{"compound": "BaOBr", "space_group": "#12", "method": "HSE06+D3", "remark": "doubtful: two programs disagree under rVV10", "computed energy band gap [eV]": 4.35}
{"compound": "IrZn2Ge", "space_group": "P63/mmc", "method": "LDA+SOC", "computed energy band gap [eV]": 0.00}